Simulation summary

Q: What does HSEsol give for Cd2Zn2Te3Se in C2?
A: The volume is 29.2 Å³ per atom.

Task: estimate the hybrid DFT (HSE06) result for Na4Ti5O12 in P-3.
Answer: computed least direct gap 4.28 eV

Q: What does DFT (r2SCAN) give for the (210) surface of SrLaInO4 in Pnma?
A: The ionization energy is 4.87 eV.

Q: What does r2SCAN+U give for Cu₄Mo₅O₁₇ in P1̄?
A: The density is 5.34 g/cm³ and the energy above competing phases is 23 meV/atom.

Task: estimate the DFT (r2SCAN) result for a La₅Sb₃(0001) slab in P6₃/mcm (remark: on the LaSb side of (0001), nearest to La).
Answer: energy of H2O's fragments side by side in r2SCAN -3.71 eV

Q: What does hybrid DFT (HSE06) give for BaSr2(PO4)2 in R-3m?
A: The computed band gap is 7.37 eV.

Task: estimate the GW (G0W0@r2SCAN) result for KHoO2 in R-3m (remark: 4f levels left out).
Answer: computed band gap 6.42 eV

Task: estimate the hybrid DFT (HSE06) result for In₁₀Sn₂O₁₉ in Cmc2₁.
Answer: magnetic moment 0.00 μB per atom

Q: What does DFT (r2SCAN) give for Pb₁₆Zn₄Ti₄Nb₇AsO₄₈ in Cm?
A: The density is 8.05 g/cm³, the energy above competing phases is 46 meV/atom and the cohesive energy is 5.29 eV/atom.

Task: estimate the RPBE result for a Pd₃Se₄(001) slab in C2/m.
Answer: surface energy 0.13 J/m²

Task: estimate the DFT (r2SCAN) result for BaAg2HgF6 in Cmmm.
Answer: computed band gap 0.80 eV

Q: What does r2SCAN+rVV10 give for TiTaSe in P4/nmm?
A: The volume is 18.6 Å³ per atom.

Q: What does r2SCAN+rVV10 give for BaCuBr₃ in P2₁/c?
A: The density is 4.97 g/cm³, the energy above competing phases is 23 meV/atom and the cohesive energy is 3.81 eV/atom.

Task: estimate the DFT (r2SCAN) result for Y16CdSi31 in Fmm2 (no spin).
Answer: volume 19.3 Å³ per atom

Task: estimate the DFT (r2SCAN) result for a K₂Hf₃Se₆(131) slab in C2/m.
Answer: work function 3.09 eV

Q: What does DFT (r2SCAN) give for La₂Ag₅Al₅ in Pmmm?
A: The formation energy is -0.39 eV per atom.